Relaxed structures from a DFT study of Ga on Zr's site at the coherent twin boundary through the cations on (111) in ZrN (Fm-3m)

They can include metastable forms and reference structures, such as a clean host or a free molecule. Learned potentials proposed many of the starting structures, and made any amorphous part.

A guest at one site (GaN126Zr125), relaxed in r2SCAN:
252
Lattice="9.7285 0 0 -4.8643 8.4252 0 0 0 37.2119" pbc="T T T"
Zr 1.629 0.94 1.284
Zr 4.857 0.94 1.284
Zr 8.107 0.942 1.284
Zr 0 3.745 1.283
Zr 3.243 3.736 1.284
Zr 6.486 3.745 1.283
Zr -1.621 6.553 1.283
Zr 1.617 6.55 1.284
Zr 4.869 6.55 1.284
N 0.005 1.869 2.601
N 3.243 1.872 2.606
N 6.48 1.869 2.601
N -1.621 4.681 2.595
N 1.627 4.678 2.601
N 4.858 4.678 2.601
N -3.243 7.495 2.601
N 0.001 7.495 2.601
N 3.243 7.489 2.573
Zr 3.243 0.003 3.915
Zr -1.621 2.81 3.915
Zr 1.624 2.807 3.915
Zr 4.862 2.807 3.915
Zr -3.241 5.616 3.915
Zr -0.002 5.616 3.915
Zr 3.243 5.65 3.899
Zr 1.651 8.408 3.899
Zr 4.835 8.408 3.899
N 8.107 0.941 5.259
N 1.667 0.963 5.28
N 4.818 0.963 5.28
N 0.005 3.742 5.263
N 3.243 3.692 5.28
N 6.481 3.742 5.263
N -1.621 6.558 5.263
N 1.617 6.55 5.259
N 4.869 6.55 5.259
Zr 0.008 1.871 6.57
Ga 3.243 1.872 6.612
Zr 6.478 1.871 6.57
Zr -1.621 4.681 6.574
Zr 1.626 4.674 6.57
Zr 4.859 4.674 6.57
Zr -3.24 7.497 6.57
Zr -0.003 7.497 6.57
Zr 3.243 7.489 6.558
N 0.002 0.001 7.843
N 6.484 0.001 7.843
N 3.243 0.085 7.79
N -1.621 2.812 7.846
N 1.695 2.766 7.79
N 4.791 2.766 7.79
N -3.24 5.615 7.846
N -0.003 5.615 7.846
N 3.243 5.615 7.843
Zr 1.626 0.939 9.235
Zr 4.86 0.939 9.235
Zr 8.107 0.937 9.236
Zr 3.243 3.74 9.235
Zr 1.621 6.552 9.236
Zr 4.865 6.552 9.236
Zr -0.009 3.75 9.254
Zr 6.495 3.75 9.254
Zr -1.621 6.543 9.254
N 0.001 0.001 10.644
N 6.484 0.001 10.644
N -1.621 2.812 10.644
N 1.617 2.811 10.63
N 4.869 2.811 10.63
N -3.24 5.615 10.644
N -0.003 5.615 10.644
N 3.243 5.615 10.644
N -1.621 8.42 10.63
Zr -0.001 1.873 11.915
Zr 3.243 1.872 11.901
Zr 6.486 1.873 11.915
Zr -1.621 4.681 11.935
Zr 1.621 4.681 11.915
Zr 4.865 4.681 11.915
Zr -3.243 7.488 11.915
Zr 0 7.488 11.915
Zr 3.243 7.489 11.928
N 1.624 0.937 13.227
N 4.862 0.937 13.227
N 8.107 0.938 13.228
N 0.003 3.743 13.23
N 3.243 3.742 13.227
N 6.482 3.743 13.23
N -1.621 6.557 13.23
N 1.62 6.552 13.228
N 4.866 6.552 13.228
Zr -0.001 0 14.583
Zr 6.486 0 14.583
Zr 1.619 2.81 14.583
Zr 4.867 2.81 14.583
Zr 8.107 2.805 14.583
Zr 0.003 5.619 14.583
Zr 3.243 5.617 14.583
Zr 6.482 5.619 14.583
Zr -1.621 8.422 14.583
N 0.001 1.872 15.904
N 3.243 1.872 15.897
N 6.485 1.872 15.904
N -1.621 4.681 15.901
N 1.622 4.68 15.904
N 4.864 4.68 15.904
N -3.242 7.49 15.904
N -0.001 7.49 15.904
N 3.243 7.489 15.902
Zr 1.622 0.937 17.214
Zr 4.863 0.937 17.214
Zr 8.107 0.937 17.215
Zr 0 3.744 17.217
Zr 3.243 3.743 17.214
Zr 6.486 3.744 17.217
Zr -1.621 6.553 17.217
Zr 1.62 6.552 17.215
Zr 4.865 6.552 17.215
N 0 0 18.545
N 3.243 0.001 18.545
N 6.486 0 18.545
N -1.621 2.808 18.546
N 1.622 2.808 18.545
N 4.864 2.808 18.545
N -3.243 5.617 18.546
N 0 5.617 18.546
N 3.243 5.617 18.545
Zr 0 1.872 19.875
Zr 3.243 1.872 19.875
Zr 6.486 1.872 19.875
Zr -1.621 4.681 19.875
Zr 1.621 4.681 19.875
Zr 4.864 4.681 19.875
Zr -3.243 7.489 19.875
Zr 0 7.489 19.875
Zr 3.243 7.489 19.878
N 1.622 0.936 21.188
N 4.864 0.936 21.188
N 8.107 0.936 21.189
N 0 3.744 21.188
N 3.243 3.744 21.188
N 6.486 3.744 21.188
N -1.621 6.553 21.188
N 1.622 6.553 21.189
N 4.864 6.553 21.189
Zr 0 0 22.509
Zr 3.243 0 22.51
Zr 6.486 0 22.509
Zr -1.621 2.809 22.51
Zr 1.621 2.809 22.51
Zr 4.865 2.809 22.51
Zr -3.242 5.616 22.51
Zr -0.001 5.616 22.51
Zr 3.243 5.617 22.509
N 0.001 1.872 23.862
N 3.243 1.872 23.863
N 6.485 1.872 23.862
N -1.621 4.681 23.862
N 1.622 4.681 23.862
N 4.863 4.681 23.862
N -3.243 7.49 23.862
N 0 7.49 23.862
N 3.243 7.489 23.862
Zr 1.621 0.936 25.171
Zr 4.865 0.936 25.171
Zr 8.107 0.937 25.171
Zr -0.001 3.745 25.17
Zr 3.243 3.745 25.171
Zr 6.486 3.745 25.17
Zr -1.621 6.552 25.17
Zr 1.621 6.553 25.171
Zr 4.865 6.553 25.171
N 0 0 26.452
N 3.243 0.001 26.453
N 6.485 0 26.452
N -1.621 2.809 26.453
N 1.622 2.808 26.453
N 4.864 2.808 26.453
N -3.242 5.617 26.453
N 0 5.617 26.453
N 3.243 5.616 26.452
Zr -0.001 1.872 27.855
Zr 3.243 1.872 27.856
Zr 6.486 1.872 27.855
Zr -1.621 4.681 27.855
Zr 1.621 4.681 27.855
Zr 4.864 4.681 27.855
Zr -3.243 7.489 27.855
Zr 0.001 7.489 27.855
Zr 3.243 7.489 27.855
N -0.001 0 29.258
N 3.243 0 29.26
N 6.486 0 29.258
N -1.621 2.809 29.257
N 1.621 2.809 29.26
N 4.865 2.809 29.26
N -3.243 5.617 29.257
N 0 5.617 29.257
N 3.243 5.617 29.258
Zr 1.619 0.935 30.534
Zr 4.867 0.935 30.534
Zr 8.107 0.938 30.538
Zr -0.001 3.745 30.537
Zr 3.243 3.747 30.534
Zr 6.487 3.745 30.537
Zr -1.621 6.552 30.537
Zr 1.62 6.552 30.538
Zr 4.866 6.552 30.538
N 0.003 1.871 31.846
N 3.243 1.872 31.848
N 6.483 1.871 31.846
N -1.621 4.681 31.849
N 1.624 4.679 31.846
N 4.861 4.679 31.846
N -3.243 7.492 31.846
N 0 7.492 31.846
N 3.243 7.489 31.846
Zr 0 0 33.202
Zr 6.486 0 33.202
Zr 1.616 2.811 33.202
Zr 4.87 2.811 33.202
Zr 8.107 2.806 33.2
Zr 0.002 5.618 33.2
Zr 3.243 5.617 33.202
Zr 6.483 5.618 33.2
Zr -1.621 8.419 33.202
N 1.623 0.937 34.518
N 4.863 0.937 34.518
N 8.107 0.94 34.522
N -0.001 3.745 34.524
N 3.243 3.743 34.518
N 6.487 3.745 34.524
N -1.621 6.551 34.524
N 1.618 6.551 34.522
N 4.867 6.551 34.522
Zr 0.002 1.871 35.834
Zr 3.243 1.872 35.838
Zr 6.484 1.871 35.834
Zr -1.621 4.681 35.835
Zr 1.623 4.68 35.834
Zr 4.863 4.68 35.834
Zr -3.243 7.491 35.834
Zr 0 7.491 35.834
Zr 3.243 7.489 35.819
N -1.621 2.807 37.159
N 1.618 2.81 37.163
N 4.867 2.81 37.163
N -3.244 5.617 37.159
N 0.001 5.617 37.159
N 3.243 5.619 37.165
N -1.621 8.422 37.163
N 1.623 8.424 37.165
N 4.862 8.424 37.165

A guest at one site (GaN126Zr125), relaxed in r2SCAN:
252
Lattice="9.7285 0 0 -4.8643 8.4252 0 0 0 37.2119" pbc="T T T"
Zr 1.618 0.934 1.275
Zr 4.864 0.945 1.286
Zr 8.111 0.934 1.275
Zr 3.25 3.74 1.286
Zr 6.478 3.74 1.286
Zr 0 3.764 1.268
Zr -1.605 6.543 1.268
Zr 1.605 6.543 1.268
Zr 4.864 6.557 1.275
N 3.233 1.866 2.591
N 6.496 1.866 2.591
N -1.614 4.685 2.575
N 1.614 4.685 2.575
N 4.864 4.692 2.591
N 0 7.48 2.575
N 0 1.789 2.658
N -3.315 7.531 2.658
N 3.315 7.531 2.658
Ga 0 0 3.911
Zr 3.26 0 3.902
Zr 6.468 0 3.902
Zr -1.63 2.824 3.902
Zr 1.63 2.824 3.902
Zr 4.864 2.808 3.903
Zr -3.234 5.602 3.902
Zr 0 5.617 3.912
Zr 3.234 5.602 3.902
N 1.57 0.906 5.209
N 8.159 0.906 5.209
N 4.864 6.613 5.209
N 4.864 0.946 5.264
N 0 3.729 5.25
N 3.252 3.739 5.264
N 6.477 3.739 5.264
N -1.635 6.561 5.25
N 1.635 6.561 5.25
Zr 0 1.873 6.564
Zr 3.262 1.883 6.57
Zr 6.466 1.883 6.57
Zr -1.617 4.683 6.552
Zr 1.617 4.683 6.552
Zr 4.864 4.658 6.57
Zr -3.243 7.489 6.564
Zr 0 7.484 6.552
Zr 3.243 7.489 6.564
N 0 0 7.828
N 3.241 0.001 7.828
N 6.487 0.001 7.828
N 1.622 2.806 7.828
N 4.864 2.808 7.844
N 8.107 2.806 7.828
N 0 5.617 7.84
N 3.245 5.617 7.828
N 6.484 5.617 7.828
Zr 1.62 0.935 9.233
Zr 4.864 0.935 9.236
Zr 8.108 0.935 9.233
Zr 0 3.744 9.232
Zr 3.242 3.745 9.236
Zr 6.487 3.745 9.236
Zr -1.622 6.553 9.232
Zr 1.622 6.553 9.232
Zr 4.864 6.554 9.233
N 0 0 10.636
N 3.241 0 10.636
N 6.488 0 10.636
N -1.62 2.807 10.636
N 1.62 2.807 10.636
N 4.864 2.808 10.64
N -3.244 5.619 10.636
N 0 5.617 10.638
N 3.244 5.619 10.636
Zr 0 1.873 11.924
Zr 3.245 1.873 11.923
Zr 6.484 1.873 11.923
Zr -1.621 4.681 11.924
Zr 1.621 4.681 11.924
Zr 4.864 4.679 11.923
Zr -3.242 7.489 11.924
Zr 0 7.489 11.924
Zr 3.242 7.489 11.924
N 1.621 0.936 13.228
N 4.864 0.935 13.23
N 8.107 0.936 13.228
N 0 3.745 13.23
N 3.242 3.745 13.23
N 6.487 3.745 13.23
N -1.621 6.553 13.23
N 1.621 6.553 13.23
N 4.864 6.553 13.228
Zr 0 0 14.581
Zr 3.243 0.001 14.581
Zr 6.486 0.001 14.581
Zr -1.622 2.808 14.581
Zr 1.622 2.808 14.581
Zr 4.864 2.808 14.581
Zr -3.244 5.617 14.581
Zr 0 5.617 14.582
Zr 3.244 5.617 14.581
N 0 1.873 15.904
N 3.243 1.872 15.905
N 6.485 1.872 15.905
N -1.621 4.681 15.904
N 1.621 4.681 15.904
N 4.864 4.68 15.905
N -3.242 7.489 15.904
N 0 7.489 15.904
N 3.242 7.489 15.904
Zr 1.621 0.936 17.218
Zr 4.864 0.936 17.217
Zr 8.107 0.936 17.218
Zr 0 3.744 17.218
Zr 3.242 3.745 17.217
Zr 6.486 3.745 17.217
Zr -1.622 6.553 17.218
Zr 1.622 6.553 17.218
Zr 4.864 6.553 17.218
N 0 0 18.547
N 3.243 0 18.547
N 6.485 0 18.547
N -1.622 2.809 18.547
N 1.622 2.809 18.547
N 4.864 2.808 18.547
N -3.243 5.616 18.547
N 0 5.617 18.547
N 3.243 5.616 18.547
Zr 0 1.872 19.876
Zr 3.243 1.872 19.877
Zr 6.486 1.872 19.877
Zr -1.622 4.68 19.877
Zr 1.622 4.68 19.877
Zr 4.864 4.681 19.877
Zr -3.243 7.489 19.876
Zr 0 7.489 19.877
Zr 3.243 7.489 19.876
N 1.621 0.936 21.19
N 4.864 0.936 21.189
N 8.107 0.936 21.19
N 0 3.744 21.19
N 3.243 3.745 21.189
N 6.486 3.745 21.189
N -1.622 6.553 21.19
N 1.622 6.553 21.19
N 4.864 6.553 21.19
Zr 0 0 22.513
Zr 3.243 0 22.512
Zr 6.486 0 22.512
Zr -1.622 2.808 22.512
Zr 1.622 2.808 22.512
Zr 4.864 2.808 22.512
Zr -3.243 5.617 22.512
Zr 0 5.617 22.511
Zr 3.243 5.617 22.512
N 0 1.872 23.865
N 3.243 1.872 23.864
N 6.486 1.872 23.864
N -1.621 4.681 23.865
N 1.621 4.681 23.865
N 4.864 4.681 23.864
N -3.243 7.489 23.865
N 0 7.488 23.865
N 3.243 7.489 23.865
Zr 1.622 0.936 25.174
Zr 4.864 0.937 25.173
Zr 8.107 0.936 25.174
Zr 0 3.744 25.174
Zr 3.244 3.744 25.173
Zr 6.485 3.744 25.173
Zr -1.622 6.553 25.174
Zr 1.622 6.553 25.174
Zr 4.864 6.552 25.174
N 0 0 26.453
N 3.243 -0.001 26.454
N 6.486 -0.001 26.454
N -1.621 2.809 26.454
N 1.621 2.809 26.454
N 4.864 2.808 26.455
N -3.242 5.617 26.454
N 0 5.617 26.455
N 3.242 5.617 26.454
Zr 0 1.872 27.857
Zr 3.242 1.872 27.856
Zr 6.486 1.872 27.856
Zr -1.622 4.681 27.858
Zr 1.622 4.681 27.858
Zr 4.864 4.681 27.856
Zr -3.243 7.489 27.857
Zr 0 7.489 27.858
Zr 3.243 7.489 27.857
N 0 0 29.264
N 3.244 0 29.26
N 6.485 0 29.26
N -1.621 2.809 29.26
N 1.621 2.809 29.26
N 4.864 2.808 29.26
N -3.242 5.616 29.26
N 0 5.617 29.262
N 3.242 5.616 29.26
Zr 1.626 0.939 30.537
Zr 4.864 0.937 30.543
Zr 8.103 0.939 30.537
Zr 0 3.746 30.54
Zr 3.243 3.744 30.543
Zr 6.485 3.744 30.543
Zr 4.864 6.548 30.537
Zr -1.62 6.552 30.54
Zr 1.62 6.552 30.54
N 0 1.868 31.849
N -1.623 4.679 31.847
N 1.623 4.679 31.847
N -3.246 7.491 31.849
N 0 7.491 31.847
N 3.246 7.491 31.849
N 3.239 1.87 31.852
N 6.49 1.87 31.852
N 4.864 4.685 31.852
Zr 0 0 33.211
Zr -1.621 2.814 33.202
Zr 1.621 2.814 33.202
Zr 4.864 2.808 33.199
Zr -3.238 5.615 33.202
Zr 0 5.617 33.197
Zr 3.238 5.615 33.202
Zr -1.617 8.422 33.202
Zr 1.617 8.422 33.202
N 1.624 0.937 34.517
N 4.864 0.942 34.524
N 8.105 0.937 34.517
N 0 3.738 34.526
N 3.248 3.742 34.524
N 6.481 3.742 34.524
N -1.627 6.556 34.526
N 1.627 6.556 34.526
N 4.864 6.55 34.517
Zr 0 1.865 35.843
Zr 3.233 1.867 35.844
Zr 6.496 1.867 35.844
Zr -1.624 4.679 35.832
Zr 1.624 4.679 35.832
Zr 4.864 4.692 35.844
Zr -3.249 7.493 35.843
Zr 0 7.491 35.832
Zr 3.249 7.493 35.843
N 0 0 37.171
N -1.619 2.816 37.169
N 1.619 2.816 37.169
N 4.864 2.808 37.15
N -3.235 5.615 37.169
N 0 5.617 37.165
N 3.235 5.615 37.169
N -1.616 8.419 37.169
N 1.616 8.419 37.169

A guest at one site (GaN126Zr125), relaxed in r2SCAN:
252
Lattice="9.7285 0 0 -4.8643 8.4252 0 0 0 37.2119" pbc="T T T"
Zr 1.622 0.936 1.262
Zr 4.863 0.94 1.266
Zr 8.108 0.939 1.267
Zr -0.003 3.742 1.265
Zr 3.246 3.742 1.266
Zr 6.485 3.744 1.263
Zr -1.625 6.552 1.265
Zr 1.622 6.553 1.254
Zr 4.867 6.552 1.267
N 0.003 1.872 2.586
N 3.24 1.871 2.583
N 6.486 1.874 2.578
N -1.622 4.68 2.576
N 1.62 4.679 2.574
N 4.866 4.68 2.578
N -3.242 7.492 2.586
N -0.002 7.489 2.574
N 3.244 7.49 2.573
Zr 0.001 0.001 3.904
Zr 3.241 0.003 3.906
Zr 6.488 -0.001 3.888
Zr 1.623 2.805 3.906
Zr 4.868 2.811 3.9
Zr 8.103 2.812 3.902
Zr -0.001 5.616 3.897
Zr 3.243 5.619 3.888
Zr 6.487 5.611 3.902
N 4.861 0.943 5.247
N 3.247 3.738 5.247
N 1.623 6.554 5.2
N 1.622 0.937 5.255
N 8.111 0.941 5.251
N -0.004 3.736 5.25
N 6.487 3.745 5.257
N -1.631 6.553 5.25
N 4.871 6.554 5.251
Zr 1.62 4.712 6.532
Zr 0.027 7.472 6.532
Zr 3.209 7.47 6.539
Zr 0.012 1.873 6.578
Zr 3.228 1.864 6.596
Zr 6.483 1.871 6.559
Zr -1.618 4.683 6.568
Zr 4.862 4.679 6.559
Zr -3.236 7.499 6.578
N -1.618 2.807 7.846
N 1.652 2.892 7.773
N -3.243 5.621 7.846
N -0.006 5.613 7.848
N 3.239 5.618 7.844
N -1.534 8.41 7.773
N 1.62 8.421 7.844
N 4.77 8.371 7.765
N 4.85 2.8 7.85
Ga 1.38 0.797 9.247
Zr 4.866 0.906 9.247
Zr 8.101 0.927 9.247
Zr 0.036 3.715 9.247
Zr 6.478 3.74 9.247
Zr 3.217 3.761 9.247
Zr 1.607 6.545 9.247
Zr -1.629 6.599 9.247
Zr 4.853 6.552 9.247
N -1.618 2.807 10.648
N 4.85 2.8 10.644
N -3.243 5.621 10.648
N -0.006 5.613 10.646
N 3.239 5.618 10.65
N 1.62 8.421 10.65
N 1.652 2.892 10.721
N -1.534 8.41 10.721
N 4.77 8.371 10.729
Zr 0.012 1.873 11.916
Zr 3.228 1.864 11.898
Zr 6.483 1.871 11.935
Zr -1.618 4.683 11.926
Zr 4.862 4.679 11.935
Zr -3.236 7.499 11.916
Zr 1.62 4.712 11.962
Zr 0.027 7.472 11.962
Zr 3.209 7.47 11.955
N 1.622 0.937 13.239
N 4.861 0.943 13.247
N 8.111 0.941 13.243
N -0.004 3.736 13.244
N 3.247 3.738 13.247
N 6.487 3.745 13.237
N -1.631 6.553 13.244
N 4.871 6.554 13.243
N 1.623 6.554 13.294
Zr 0.001 0.001 14.59
Zr 3.241 0.003 14.588
Zr 6.488 -0.001 14.606
Zr 1.623 2.805 14.588
Zr 4.868 2.811 14.594
Zr 8.103 2.812 14.592
Zr -0.001 5.616 14.597
Zr 3.243 5.619 14.606
Zr 6.487 5.611 14.592
N 0.003 1.872 15.908
N 3.24 1.871 15.911
N 6.486 1.874 15.915
N -1.622 4.68 15.918
N 1.62 4.679 15.92
N 4.866 4.68 15.915
N -3.242 7.492 15.908
N -0.002 7.489 15.92
N 3.244 7.49 15.921
Zr 1.622 0.936 17.232
Zr 4.863 0.94 17.227
Zr 8.108 0.939 17.227
Zr -0.003 3.742 17.229
Zr 3.246 3.742 17.227
Zr 6.485 3.744 17.231
Zr -1.625 6.552 17.229
Zr 1.622 6.553 17.24
Zr 4.867 6.552 17.227
N 3.245 0 18.554
N 6.485 0.001 18.556
N 9.727 -0.001 18.555
N -1.623 2.809 18.558
N 1.622 2.81 18.554
N 4.865 2.809 18.558
N -3.243 5.615 18.558
N -0.001 5.616 18.555
N 3.244 5.616 18.556
Zr 0.001 1.872 19.882
Zr 3.242 1.872 19.883
Zr 6.486 1.87 19.883
Zr -1.619 4.682 19.884
Zr 1.621 4.68 19.883
Zr 4.863 4.682 19.883
Zr -3.243 7.49 19.882
Zr -0.001 7.489 19.883
Zr 3.244 7.49 19.886
N 1.621 0.936 21.197
N 4.864 0.937 21.195
N 8.108 0.936 21.196
N 0 3.743 21.196
N 3.243 3.744 21.195
N 6.486 3.745 21.194
N -1.622 6.554 21.196
N 1.622 6.553 21.194
N 4.865 6.554 21.196
Zr 0 0 22.514
Zr 6.485 0 22.516
Zr 1.622 2.81 22.514
Zr 4.865 2.809 22.516
Zr 8.107 2.808 22.515
Zr 0.001 5.617 22.515
Zr 3.243 5.616 22.516
Zr 6.485 5.617 22.515
Zr -1.62 8.424 22.514
N 0.001 1.872 23.866
N 3.242 1.872 23.866
N 6.486 1.873 23.866
N -1.622 4.68 23.865
N 1.621 4.679 23.867
N 4.865 4.68 23.866
N -3.243 7.49 23.866
N -0.001 7.49 23.867
N 3.244 7.49 23.866
Zr 1.621 0.936 25.175
Zr 4.866 0.936 25.173
Zr 8.106 0.936 25.173
Zr 0 3.745 25.174
Zr 3.244 3.746 25.173
Zr 6.486 3.745 25.172
Zr -1.621 6.553 25.174
Zr 1.622 6.553 25.171
Zr 4.864 6.552 25.173
N 0 0 26.452
N 3.243 0 26.451
N 6.486 0 26.452
N -1.622 2.809 26.452
N 1.622 2.809 26.451
N 4.865 2.809 26.452
N -3.243 5.617 26.452
N 0 5.617 26.452
N 3.243 5.617 26.452
Zr 0 1.873 27.853
Zr 3.243 1.873 27.853
Zr 6.486 1.872 27.853
Zr -1.621 4.681 27.853
Zr 1.621 4.681 27.853
Zr 4.864 4.681 27.853
Zr -3.243 7.489 27.853
Zr 0 7.489 27.853
Zr 3.243 7.489 27.853
N 0 0 29.254
N 3.243 0 29.254
N 6.486 0 29.254
N -1.622 2.809 29.254
N 1.622 2.809 29.254
N 4.865 2.809 29.254
N -3.243 5.617 29.254
N 0 5.617 29.254
N 3.243 5.617 29.254
Zr 1.621 0.936 30.531
Zr 4.866 0.936 30.533
Zr 8.106 0.936 30.533
Zr 0 3.745 30.532
Zr 3.244 3.746 30.533
Zr 6.486 3.745 30.534
Zr -1.621 6.553 30.532
Zr 1.622 6.553 30.534
Zr 4.864 6.552 30.533
N 0.001 1.872 31.84
N 3.242 1.872 31.84
N 6.486 1.873 31.84
N -1.622 4.68 31.841
N 1.621 4.679 31.839
N 4.865 4.68 31.84
N -3.243 7.49 31.84
N -0.001 7.49 31.839
N 3.244 7.49 31.84
Zr 0 0 33.192
Zr 6.485 0 33.19
Zr 1.622 2.81 33.192
Zr 4.865 2.809 33.19
Zr 8.107 2.808 33.191
Zr 0.001 5.617 33.191
Zr 3.243 5.616 33.19
Zr 6.485 5.617 33.191
Zr -1.62 8.424 33.192
N 1.621 0.936 34.509
N 4.864 0.937 34.511
N 8.108 0.936 34.51
N 0 3.743 34.51
N 3.243 3.744 34.511
N 6.486 3.745 34.512
N -1.622 6.554 34.51
N 1.622 6.553 34.512
N 4.865 6.554 34.51
Zr 0.001 1.872 35.824
Zr 3.242 1.872 35.823
Zr 6.486 1.87 35.823
Zr -1.619 4.682 35.822
Zr 1.621 4.68 35.823
Zr 4.863 4.682 35.823
Zr -3.243 7.49 35.824
Zr -0.001 7.489 35.823
Zr 3.244 7.49 35.82
N 6.485 0.001 37.15
N -1.623 2.809 37.148
N 4.865 2.809 37.148
N -3.243 5.615 37.148
N 3.244 5.616 37.15
N 3.245 0 37.151
N 9.727 -0.001 37.151
N 1.622 2.81 37.151
N -0.001 5.616 37.151
